* decomposition of N2* to 2 N* on Al-terminated Al3Ta(110): harmonic transition-state theory on RPBE//rev-vdW-DF2 log10 of the backward rate constant in s⁻¹ (300 °C, per site at unit coverages) -1.4, log10 of the reaction probability per collision from the gas (300 °C) -11.7
* Al(OiPr)3 adsorbed on bare Cu(111), non-dissociative adsorption, θ = 0.67 nm⁻²: vdW-DF2 shortest bond from adsorbate Al to surface Cu 2.56 Å
* solid Al2(NMe2)4(Me)2, molecular crystal, space group P21/c, 4 formula units per primitive cell, hypothetical packing copied from the Ga analogue, an ordered model of a disordered crystal: rev-vdW-DF2 mean Al-N bond length 1.929 Å, mean Al-C bond length 1.976 Å, shortest intermolecular H-H contact 2.10 Å, shortest intermolecular C-H contact 2.69 Å, shortest intermolecular N-H contact 2.77 Å, shortest intermolecular Al-C contact 4.14 Å
* reaction Mo(N(CH3)2)3* → Mo(N(CH3)2)2* + N(CH3)2* on Mo(111): harmonic transition-state theory on optB88-vdW//rev-vdW-DF2 (remark: the same calculation in rev-vdW-DF2 missed its lab check on barriers) log10 of the forward rate constant in s⁻¹ (200 °C) 12.2, log10 of the forward rate constant in s⁻¹ (300 °C) 12.4, log10 of the forward rate constant in s⁻¹ (400 °C) 12.4, log10 of the backward rate constant in s⁻¹ (300 °C, per site at unit coverages) 7.1
* the gas-phase reaction Sr(NEtMe)2 → Sr(NEtMe) + NEtMe: ωB97M(2)//PBE0-D3(BJ) (remark: not checked against measurements) bond dissociation enthalpy at 298 K 251.8 kJ/mol
* amorphous WO3 with 4.1 OH per nm² (a model of tungsten's native oxide) versus methylated amorphous SiO2 (a model of SiOCH), with 2.8 Si-CH3 and 1.4 OH per nm², initial uptake of bis(ethylcyclopentadienyl)ruthenium after the inhibitor (dimethylamino)trimethylsilane (100 Pa; a layer with a one-molecule gap in each cell wherever it stays, which leaves SiOCH with none), 10 Pa precursor partial pressure: transition-state theory on HSE06-D3(BJ)//r²SCAN+rVV10 (no better than guessing on published processes) (remark: r2SCAN+rVV10 missed its lab check on sticking probabilities; first steps on ideal surfaces, not a film's selectivity; one patch of a glass that a learned potential made; the slab may have a lower form; this approach missed its lab check on selectivity; uptake on SiOCH may be too high; uptake on oxidised W may be too low) log10 of the uptake rate on oxidised W over that on SiOCH (250 °C) -9.2, log10 of the uptake rate on oxidised W over that on SiOCH (350 °C) -8.5
* bilayer of H-MoSTe (Te-Mo-S from the bottom) on WSe2 in AbA AcA stacking, stacking listed bottom to top, anions in uppercase, layers strained to a common in-plane lattice constant: rev-vdW-DF2 (remark: not checked against measurements) electrostatic potential step (vacuum above minus below) -1397.0 mV
* aqueous-phase deprotonation reaction [GaF(H2O)5]²⁺ → [GaF(OH)(H2O)4]⁺ + H⁺: r²SCAN-D4/SMD//B3LYP-D4 with no outer waters and a literature proton hydration energy (remark: the same calculation in ωB97M-V/SMD missed its lab check; the method's mean absolute error on like measurements is 4.0 log units) pKa at 25 °C -1.5
* reaction Co(tmeda)* → Co(CH3N(CH2)CH2CH2N(CH3)CH3)* + H* on Si-terminated CoSi2(111), tmeda: tetramethylethylenediamine: harmonic transition-state theory on optB88-vdW//rev-vdW-DF2 (remark: the same calculation in rev-vdW-DF2 missed its lab check on barriers) log10 of the forward rate constant in s⁻¹ (200 °C) 1.9, log10 of the forward rate constant in s⁻¹ (300 °C) 4.0, log10 of the forward rate constant in s⁻¹ (400 °C) 5.5, log10 of the backward rate constant in s⁻¹ (300 °C, per site at unit coverages) 4.9
* the fcc Cu(111) / 4 atomic planes of CsCl-type NiAl(110) / fcc Cu(111) junction, listed from the bottom up, matched at 16:8:16 surface cells, strained by up to 3.3%, each crystal's close-packed rows turned from the last one's by 10° then 10°, the two leads aligned: r2SCAN meta-GGA (remark: this method missed its lab check; an idealized interface) work of adhesion (between the NiAl and the upper Cu) 2.73 J/m²
* exchange reaction TiI4(g) + AlCl3(g) → TiClI3(g) + AlCl2I(g): CCSD(T)//ωB97X-D3(BJ) (remark: not checked against measurements) reaction enthalpy at 298 K 9.1 kJ/mol
* the aqueous cleavage of the Si-P bond of SiH2(OH)-PH2 (a cluster model of phosphorus-doped silicon) by OH⁻, 3 further explicit waters, etchant at 1 mol/L, associative path: LC-ωPBE-D3(BJ)/SMD//B3LYP-D4 (remark: this method missed its lab check) Gibbs energy of the reactant complex relative to the separated reactants (25 °C) -6.8 kJ/mol, Gibbs energy of the first transition state relative to the separated reactants (Si-O forms, 25 °C) 50.2 kJ/mol, Gibbs energy of the first intermediate relative to the separated reactants (adduct, 25 °C) 11.2 kJ/mol, Gibbs energy of the second transition state relative to the separated reactants (Si-P breaks, 25 °C) 20.0 kJ/mol, Gibbs energy of the second intermediate relative to the separated reactants (with the bond broken and a new group on the center, 25 °C) -14.1 kJ/mol, Gibbs energy of the third transition state relative to the separated reactants (H transfer, 25 °C) -6.8 kJ/mol
* an isolated pair of neutral O and Si atoms, lowest electronic state found, head-on collision, by centre-of-mass energy: scalar-relativistic PBE0 (remark: not checked against measurements) distance of closest approach (at 1 eV) 1.137 Å, distance of closest approach (at 3 eV) 1.111 Å, distance of closest approach (at 10 eV) 1.042 Å, distance of closest approach (at 30 eV) 0.925 Å, distance of closest approach (at 100 eV) 0.727 Å, distance of closest approach (at 300 eV) 0.4986 Å
* gas-phase reaction Sr(NEtMe)2 → SrH(NEtMe) + MeN=CHMe: PBE0-D3(BJ) (remark: not checked against measurements) reaction enthalpy at 298 K 158.5 kJ/mol, reaction entropy at 298 K and 1 bar 186 J/(mol K)
* Rh(111) (clean surface), S atom (bonded to O and 2 Cl, and to Rh of the surface) of intact adsorbed SOCl2, coverage 1.01 × 10¹⁴ cm⁻²: r²SCAN ΔSCF on r²SCAN+rVV10 geometries (remark: not checked against measurements; at best metastable, as a reacted form is lower) core-level S 2p3/2 binding-energy shift (relative to S bonded to O and 2 Cl in gaseous SOCl2, after adding the adsorbate-free surface's work function) -3.92 eV, initial-state part of the S 2p3/2 shift (relative to S bonded to O and 2 Cl in gaseous SOCl2, after adding the adsorbate-free surface's work function) 0.14 eV, final-state (screening) part of the S 2p3/2 shift (relative to S bonded to O and 2 Cl in gaseous SOCl2, after adding the adsorbate-free surface's work function) -4.06 eV
* Ba2ZrO4 (Ruddlesden-Popper), (001) thin film, -2% in-plane biaxial strain, I4/mmm, ideal Ruddlesden-Popper setting with a ≤ b: PBEsol on r²SCAN+rVV10 geometries (remark: this method missed its lab check) optical permittivity along a 4.56, optical permittivity along b 4.56, optical permittivity along c 4.61
* Si(110)-H surface, reaction Si3H8(g) + H* → Si2H5* + SiH4(g) (exchange with a surface group; the molecule's Si atom gives one of its own H atoms to the leaving group, and takes the surface's) at a surface Si atom, cell cross-section 1.25 nm² parallel to the surface: transition-state theory on r²SCAN+rVV10 (remark: not checked against measurements) log10 of the rate of crossing the barrier in s⁻¹ (from the gas at 1 Torr, per free site, 400 °C) -10.1, log10 of the rate of crossing the barrier in s⁻¹ (from the gas at 1 Torr, per free site, 600 °C) -7.4, log10 of the rate of crossing the barrier in s⁻¹ (from the gas at 1 Torr, per free site, 800 °C) -5.7, log10 of the rate of crossing the barrier in s⁻¹ (from the gas at 1 Torr, per free site, 1000 °C) -4.4, log10 of the rate constant of crossing the barrier in s⁻¹ (from the adsorbed state, 400 °C) -0.8, log10 of the rate constant of crossing the barrier in s⁻¹ (from the adsorbed state, 600 °C) 2.2
* Ru(0001), with a quarter layer of O in hcp hollows (2×2), O atom (bonded to C and Si; one of 2 alike) of intact adsorbed Si(OEt)4, coverage 0.99 per nm²: RPBE ΔSCF on r²SCAN+rVV10 geometries (remark: its lab check passed, but had no case like this; the hole is probably overscreened in this small cell) core-level O 1s binding energy (from the Fermi level, calibrated to one measured line) 532.56 eV
* the reaction SiCl2CH3* → SiClCH3* + Cl* on Si-terminated C49-TiSi2(021) (axes a < c < b): harmonic transition-state theory on rev-vdW-DF2 (remark: this method missed its lab check on barriers; the saddle is mainly another motion than the bond's breaking) log10 of the forward rate constant in s⁻¹ (200 °C) 7.1, log10 of the forward rate constant in s⁻¹ (300 °C) 8.0, log10 of the forward rate constant in s⁻¹ (400 °C) 8.6, log10 of the backward rate constant in s⁻¹ (300 °C, per site at unit coverages) 3.7
* AlN(0001) with 0.75 ML NH2 + 0.25 ML NH3 on the surface Al atoms, reaction Mo(C6H6)2 → Mo(C6H6)* + C6H6, cell footprint 1.00 nm²: optB88-vdW//r²SCAN+rVV10 (remark: not checked against measurements; a structure isn't fully relaxed; the polar slab has an unscreened field) reaction energy (from the separated reactants to the separated products) 0.80 eV
* OsAl (space group Pm-3m), interstitial Os, in an open site, not as a dumbbell, lowest such form found: r²SCAN + dilute-defect thermodynamics (remark: not checked against measurements; uses lower magnetic states in which it wasn't relaxed) effective (Arrhenius) formation energy at 300 °C (stoichiometric crystal) 6.28 eV, effective (Arrhenius) formation energy at 300 °C (0.2 at.% excess Al) 6.78 eV, effective (Arrhenius) formation energy at 300 °C (0.2 at.% excess Os) 5.78 eV
* relaxed Si0.25Ge0.75(001) capped with SiO2, Ge atom (bonded to 1 Si at 2.40 Å and 3 Ge at 2.44 to 2.45 Å; 9.0 Å into the Si0.25Ge0.75 from the interface) in a stack: HSE06 ΔSCF (remark: atoms' shifts narrowly missed their lab check; one small model of the interface; the alloy is an ordered stand-in) core-level Ge 2p binding-energy shift (relative to the mean line inside the Si0.25Ge0.75) -0.01 eV
* amorphous In-Ga-Zn oxide (In:Ga:Zn = 1:1:2), O atom (bonded to 2 In and 2 Zn; 2.87 Å from the defect) at an O vacancy holding one H (charge +1; as H on metal; the missing O was bonded to 1 In, 1 Ga and 2 Zn; nearest metals Zn at 1.9 Å, Ga at 1.9 Å, In at 2.2 Å, Zn at 2.4 Å and In at 3.4 Å): r2SCAN meta-GGA (remark: not checked against measurements; a learned potential made the glass; without the cell's charged background, about 0.2 eV higher per unit of positive charge; with the core hole its sign may differ) initial-state O 1s binding-energy shift (relative to its element's mean in the defect-free film) -0.11 eV, initial-state O 1s binding-energy shift (relative to the same atom without the defect) 0.20 eV
* In-Ga-Zn oxide (amorphous, 1:1:4 metal atomic ratio), O atom (neighbours Ga at 1.80 Å (which has 4 O), Zn at 1.97 Å (4 O), In at 2.30 Å (6 O); 2.45 Å from the defect) at interstitial H (charge -1; as H on metal; nearest metals In at 1.8 Å, Ga at 2.4 Å, Zn at 2.6 Å, Zn at 2.7 Å and Ga at 3.3 Å): r2SCAN meta-GGA (remark: not checked against measurements; a learned potential made the glass; usually not the lowest form at this charge; without the cell's charged background, about 0.2 eV higher per unit of positive charge; with the core hole its sign may differ) initial-state O 1s binding-energy shift (relative to its element's mean in the defect-free film) -0.30 eV, initial-state O 1s binding-energy shift (relative to the same atom without the defect) -0.85 eV
* β-Si3N4(0001) surface with 6.0 NH2 and 6.0 NH groups per nm², Si atom (in C6H15O3Si; bonded to 3 O, and to N of the surface) of the adsorbed product of the step N-H* + Si(OEt)4 → N-Si(OEt)3* + EtOH, coverage 0.67 × 10¹⁴ cm⁻²: PBEsol ΔSCF on r²SCAN+rVV10 geometries (remark: its lab check passed, but had no case like this; the product may have lower forms) core-level Si 2p3/2 binding energy (from the vacuum level of the adsorbate-free surface, calibrated to one measured line) 105.91 eV, core-level Si 2p3/2 binding-energy shift (relative to the substrate's own line) 1.36 eV
* α-cristobalite SiO2(101) with 4.9 single Si-OH groups per nm², etch step (*O)2SiF2 + HCl(g) → (*O)SiClF2 + *OH (HCl breaking the Si-O back bond; once the site has reacted with 1 HF), simulation cell with a 1.63 nm² cross-section parallel to the surface: RPBE//r²SCAN+rVV10 (remark: not checked against measurements) adsorption energy before reaction (negative if bound) -0.17 eV, reaction energy (from the separated reactants to the product) 0.63 eV, reaction energy (from the separated reactants to the product, at the best site found) 0.22 eV
* dissociation of adsorbed C2H2 into 2 adsorbed CH on Ir(111) at a C precoverage of 3.9 nm⁻², 1.03 nm² of surface per periodic cell: harmonic transition-state theory on optB88-vdW//rev-vdW-DF2 (remark: the same calculation in rev-vdW-DF2 missed its lab check on clean surfaces' barriers; the search may have missed a lower arrangement of the layer; the barrier may be far too high, as the top wasn't joined to the reactant; no saddle, as the path falls straight to the products) log10 of the forward rate constant in s⁻¹ (200 °C) 3.9, log10 of the forward rate constant in s⁻¹ (300 °C) 5.5, log10 of the forward rate constant in s⁻¹ (400 °C) 6.6, log10 of the backward rate constant in s⁻¹ (300 °C, per site at unit coverages) 3.4
* gaseous RuO4, name: ruthenium tetroxide: ωB97X-D3(BJ) zero-point energy 0.375 eV, lowest harmonic wavenumber 357 cm-1, highest harmonic wavenumber 1052 cm-1
* missing O atom with 2 H atoms added, near the boundary of amorphous HfO2 on amorphous In3GaZn2O8, 0.5 Å into the a-In3GaZn2O8 from interface 1: r2SCAN meta-GGA (remark: one site in one model; a lower structure may be missing; not checked against measurements) binding energy (positive if bound) relative to 2 free H atoms (charge +2 before and after) 5.84 eV, binding energy (positive if bound) relative to 2 free H atoms (Fermi level at mid-gap of amorphous In3GaZn2O8) 5.84 eV
* HfSi2 (space group Cmcm), off-center N on Si's site, the 4c Si site whose nearest neighbor is Si at 2.58 Å: r2SCAN meta-GGA relaxation volume (216-site supercell) 0.5 Å³, distance from the defect atom to the nearest Si atom 1.84 Å, displacement of the N defect atom from the center of its site 0.84 Å, Bader charge of the N defect atom -2.00 e
* trivalent Ge center back-bonded to two Ge atoms and one O atom near the Ge(001)/GeO2 interface, 0.9 Å into the Ge from interface 1, total charge 0, reaction: Ge-H + H′2 → Ge-H′ + HH′: RPBE (remark: one path at one site in one model; an end point may not be fully relaxed; more than one step, with one saddle converged; not checked against measurements) energy of the transition state relative to the neutral passivated site alone and H2 in the gas 3.06 eV
* vapor-phase ion-pair formation reaction [TaCl5]2 + e⁻ → [TaCl5]⁺ + [TaCl5]⁻ + e⁻: ωB97M-V//ωB97X-D3(BJ) (remark: not checked against measurements) thermochemical threshold energy at 0 K 8.31 eV